Calculated properties

| compound | case | theory | remark | change in transition-state energy from the clean surface, with both energies relative to the gas [eV] |
|---|---|---|---|---|
| the reaction Ru(chd)* → Ru(cyclo[CH2CHCHCHCHCH])* + H* on Ru(10-15) precovered with 13.3 O per nm² | 1.35 nm² cell, chd: 1,3-cyclohexadiene | optB88-vdW//rev-vdW-DF2 | the same calculation in rev-vdW-DF2 missed its lab check on clean surfaces' barriers; the barrier may be too high, as the path starts above the reactants' lowest state; the search may have missed a lower arrangement of the layer; the barrier may be too low, as DFT didn't follow the whole path; it binds differently on the clean surface | 1.86 |
| decomposition of SiH4* to SiH3* + H* over Ni/Si-terminated NiSi(111) in the presence of coadsorbed PF3 (2.6 nm⁻²) | 1.16 nm² cell | r2SCAN+rVV10//rev-vdW-DF2 | the same calculation in rev-vdW-DF2 missed its lab check on clean surfaces' barriers; the clean surface's value is doubtful | 0.06 |
| reaction Ni(CH2CHCH2)(Cp)* → Ni(Cp)* + CH2CHCH2* on Al/Ni-terminated NiAl(110) precovered with 22.4 Ni per nm² | 0.94 nm² cell | r2SCAN+rVV10//rev-vdW-DF2 | the same calculation in rev-vdW-DF2 missed its lab check on clean surfaces' barriers; the surface itself rearranges; may include the slab's own magnetism; the layer rearranges into a higher form than its reference, and a lower one may exist; only an estimate, as no saddle converged; it binds differently on the clean surface; the clean surface's value is doubtful | -3.67 |
| the reaction AlH3(N(CH3)3)* → AlH3* + N(CH3)3* on Al-terminated RuAl(100) precovered with 1.9 chd per nm² | 1.61 nm² cell, chd: 1,3-cyclohexadiene | r2SCAN+rVV10//rev-vdW-DF2 | the same calculation in rev-vdW-DF2 missed its lab check on clean surfaces' barriers; only an estimate, as no saddle converged; the clean surface's cell may differ in width | 0.11 |
| the reaction CoH(PF3)4* → CoH(PF3)3* + PF3* on Co/Si-terminated CoSi(100) precovered with 15.4 Si per nm² | 1.56 nm² cell | optB88-vdW//rev-vdW-DF2 | the same calculation in rev-vdW-DF2 missed its lab check on clean surfaces' barriers; the layer is metastable; a lower path, on which other bonds change too, may exist; it binds differently on the clean surface; the clean surface's cell may differ in width; the clean surface's value is doubtful | 1.01 |
| the reaction (CH3)2NNH2* → N(CH3)2* + NH2* on Mo(110) precovered with 10.7 O per nm² | 1.12 nm² cell | RPBE//rev-vdW-DF2 | the layer has a lower arrangement that the search missed | 0.55 |
| decomposition of ScCl3* to ScCl2* + Cl* over Al/Sc-terminated Al3Sc(111) in the presence of coadsorbed CH3 (8.6 nm⁻²) | 1.16 nm² cell | RPBE//rev-vdW-DF2 | only an estimate, as no saddle converged; it binds differently on the clean surface | 2.78 |
| RhCl(PF3)2(ads) → Rh(PF3)2(ads) + Cl(ads) on Rh(211) at a CH3 precoverage of 7.9 nm⁻² | 1.78 nm² cell | optB88-vdW//rev-vdW-DF2 | the same calculation in rev-vdW-DF2 missed its lab check on clean surfaces' barriers; the barrier may be too high, as the path starts above the reactants' lowest state; the saddle has no imaginary mode on a rigid slab; the layer rearranges into a higher form than its reference, and a lower one may exist; the search may have missed a lower arrangement of the layer; the clean surface's value is doubtful | 3.95 |